Computed values

1. anatase TiO2 with 4 interstitial H and 1 Ti vacancy in 16 formula units, lowest arrangement found, stress-free, space group P-4: HSE06 on r2SCAN+rVV10 geometries (remark: not checked against measurements) computed band gap 3.6 eV
2. zb-GaN:Ca,Hf with Ca on 25% and Hf on 25% of cation sites, stress-free, one quasi-random Ga24Ca12Hf12N48 cell: PBEsol (remark: the same calculation in HSE06 missed its lab check) computed band gap (counting any defect levels) 1.1 eV
3. monoclinic (P21/c) Hf0.5Zr0.5O2 with Gd on 12.5% of the cation sites, Ge on 6.25% of the cation sites and compensating vacancies on 3.12% of the O sites, stress-free, one quasi-random Hf13Zr13Gd4Ge2O62 cell: HSE06 (remark: not checked against measurements; 4f levels left out) computed band gap (counting any defect levels) 5.2 eV
4. r-TiO2 (rutile phase), (111) film clamped to the lattice of MoO2, space group C2/c: PBEsol (remark: not checked against measurements) computed band gap 2.1 eV
5. Y,Mo-codoped polar orthorhombic ZrO2 (Pca2₁) with 12.5% Y and 6.25% Mo on the cation sites, stress-free, one quasi-random Zr26Y4Mo2O64 cell: HSE06 on r2SCAN+rVV10 geometries (remark: not checked against measurements) computed band gap (counting any defect levels) 3.1 eV
6. Ga,Nb-codoped polar orthorhombic ZrO2 (Pca2₁) with 3.12% Ga and 3.12% Nb on the cation sites, stress-free, one quasi-random Zr30GaNbO64 cell: PBEsol (remark: not checked against measurements) computed band gap (counting any defect levels) 3.1 eV
7. wurtzite GaN alloyed with Gd at 33.3% of the cation sites, (0001) film at +2% biaxial strain, one quasi-random Ga32Gd16N48 cell: r2SCAN+rVV10 (remark: the same calculation in HSE06 missed its lab check; 4f levels left out) computed band gap (counting any defect levels) 2.0 eV
8. HfO2 (Pca2₁), (111) film at +1% biaxial strain: HSE06 on r2SCAN+rVV10 geometries (remark: not checked against measurements) computed band gap 6.1 eV